DFT results

TiMo3Ge8 [Pm] was studied in r2SCAN (remark: doubtful: it includes the strain energy of another functional's geometry), where its formation energy from the elements equals -0.2 eV per atom.
MnFeB2 [Pmc21] was studied in MACE-MPA-0 (machine-learned potential) (remark: without LO-TO splitting), where its highest Γ-point phonon frequency equals 658 cm⁻¹.
Within PET-OMat-S (machine-learned potential), MnFeNi intermetallic [I4mm, #107] (remark: not the ground state) is found to have a K0 of 96 GPa.
Within PBEsol, the (100) surface of InAlN2 [Pna21] (11.4 Å film) is found to have a conduction band minimum below the vacuum level of 4.4 eV.
A 2D slab of magnesium zinc chloride MgZnCl4 [C2/m, #12] (layer number N = 1) was studied in LDA, where its ionization potential (IP) equals 8.1 eV.
Within WC, a (110) slab of niobium nickel silicide NbNiSi [F-43m, #216] (slab thickness = 8.0 Å) is found to have a density of states within about 0.2 eV of the Fermi energy of 0.446 states/eV per atom.
Within LDA, a (010) slab of indium gallium antimonide In2GaSb3 [Imm2, #44] (slab thickness = 20.3 Å) is found to have an ionization potential (IP) of 4.6 eV.
Within r2SCAN, a 2D slab of platinum sulfide PtS2 [P-3m1, #164] (thickness of 5 layers) is found to have a directionally averaged hole effective mass (harmonic mean) of 1.236 m_e.